DFT results

Compound  Space group  System  Method  Remark  Result
Sn4AuPd2  R-3m, no. 166  (10-11) face, 7.5 Å film  vdW-DF-cx  -  electron work function 4.36 eV
Y4SiAs2Se  I-4m2  (100) surface, 14.3 Å film  LDA  doubtful  electron work function 4.11 eV
2H delafossite AlCuO2  -  (10-10) face, 7.4 Å film  HSE06  -  computed bandgap 2.76 eV
Ti2ZrHfSe8  -  Br incorporated on the Se sublattice (next to 2 Ti and 1 Zr) in a sheet, 1 in 32  r2SCAN  -  substitution energy E_sub -0.59 eV
ordered AlP0.4Sb0.6  Imm2, no. 44  (100) face, 8.3 Å film  LDA  -  electron affinity 4.19 eV
AlPtCa  -  film with its surfaces parallel to the (100) planes, about 7 Å thick, with Sn for the outermost Al  r2SCAN  -  electron work function 4.00 eV
Ru2FeAl  R-3m  Ir substituting for Ru, 1 in 16  r2SCAN  -  density of states within about 0.4 eV of the Fermi energy 0.529 states/eV per atom; total magnetization of the cell 0.093 μ_B; maximum atom-resolved spin moment 3.097 μ_B
half-Heusler TiNiGe  F-43m  (110) surface, 5.9 Å film  r2SCAN  -  surface energy γ 2.41 J/m2
ordered Sn0.125Ge0.25Si0.625  Pmm2, no. 25  Ga incorporated on the Ge sublattice (site 2 of 2), 1 in 8  r2SCAN  -  cell length a 3.987 Å; lattice parameter b 3.962 Å; unit-cell edge length c 11.34 Å; average distance from the impurity site to the 4 nearest atoms 2.401 Å; relative change in volume per atom 0.092 %
Ga8TeSe4S3  P3m1  neutral Ga-on-Se antisite (site 2 of 4), 48-atom cell  PBEsol+D3(BJ)  doubtful: the moment doesn't fit the electron count, so bands are partly filled on this k-mesh  total magnetization of the cell 0.631 μ_B; maximum atom-resolved spin moment 0.078 μ_B
Co5Fe  P4/mmm, no. 123  (110) face, 5.2 Å film  r2SCAN  -  magnetic moment per atom 2.03 Bohr magnetons per atom
CeBaN2  P6_3/mmc, no. 194  (11-20) face, 7.3 Å film  r2SCAN  -  IP 1.93 eV
MnCa2O4  Pbam, no. 55  (010) face, 4.6 Å film  r2SCAN  -  maximum atom-resolved spin moment 2.700 μ_B
Co3FeYB  P6/mmm, no. 191  O incorporated on the B sublattice, 1 in 6  HSE06  -  density of states within about 0.4 eV of the Fermi energy 0.234 states/eV per atom; spin polarization near the Fermi level 10.91 %; total magnetization of the cell 39.01 μ_B; maximum atom-resolved spin moment 3.174 μ_B
GaInSc4Y2C2  I4/mmm, no. 139  -  vdW-DF2  -  computed bandgap 0.00 eV
MoW6Ta5  Immm, no. 71  -  SevenNet-0 (machine-learned potential)  without LO-TO splitting  highest-frequency Γ mode without LO–TO splitting 171 1/cm